{"formula": "Li₃Ag₃Sn(10-10) surface", "sg": "P6₃/m", "xc": "r²SCAN+rVV10", "surface energy γ [J/m2]": 0.93}
{"formula": "CaGa2O4", "sg": "Fd-3m", "xc": "r²SCAN+rVV10", "formation energy [eV atom⁻¹]": -2.42}
{"formula": "wolframite-type ScTaO4", "sg": "P2/c", "case": "neutral Sc vacancy, Sc-rich", "xc": "r2SCAN", "defect formation energy [eV]": 14.54}
{"formula": "CeNiAl", "sg": "P-62m", "xc": "r2SCAN", "shear modulus of elasticity [GPa]": 42, "E [GPa]": 111}
{"formula": "BaPt₂SnBi", "sg": "P2₁/m", "case": "Vac_Sn (q = 0) defect, μ_Sn at the Sn-rich limit", "xc": "r²SCAN+rVV10", "defect formation energy [eV]": 2.31}
{"formula": "Zn₂Ga₂O₅", "sg": "R3m", "case": "Coᵢ defect", "xc": "r²SCAN, against HSE06's band edges", "ionization energy of the deepest defect level, measured from the nearer band edge [eV]": 1.14}
{"formula": "Ti2Pd2Pt", "sg": "Cmcm", "case": "(110) surface", "xc": "r²SCAN+rVV10", "vacuum work function [eV]": 3.96}
{"formula": "Sc₂BiO", "sg": "P4/nmm", "xc": "r²SCAN+rVV10", "magnetic moment per atom [μ_B/atom]": 0.24}
{"formula": "LiCdBO3", "sg": "P-1", "case": "(001) surface", "xc": "HSE06, as a correction to r²SCAN+rVV10", "remark": "about 0.3 eV less on a face of like energy", "IP_HSE06 [eV]": 6.99, "HSE06 electron affinity of the most stable surface [eV]": 2.62}
{"formula": "Zn₃SeS₂", "sg": "Cc", "xc": "a fit to the RPA's screening (on r²SCAN's bands)", "inverse screening length [Å⁻¹]": 1.26}
{"formula": "double perovskite NaLaMgWO₆", "sg": "C2/m", "xc": "HSE06", "magnetic moment per atom [μ_B/atom]": 0.00}
{"formula": "NaCu₁₅Mo₈O₃₂", "sg": "C2", "xc": "r²SCANh", "magnetic moment per atom [μ_B/atom]": 0.00}
{"formula": "CaSiP₂", "sg": "I-42d", "xc": "r2SCAN", "magnetic moment per atom [μ_B/atom]": 0.00}
{"formula": "Cd₃Al₂Ge₃O₁₂ garnet", "xc": "r²SCAN+rVV10", "shear modulus of elasticity [GPa]": 83, "E [GPa]": 213}
{"formula": "Dy₂MgSi₂(310) surface", "sg": "P4/mbm", "xc": "r2SCAN", "vacuum work function [eV]": 3.64}
{"formula": "Ag₈Hg₃PdSn₄Se₁₆", "sg": "Cm", "xc": "HSE06", "theoretical VBM–CBM gap [eV]": 0.45}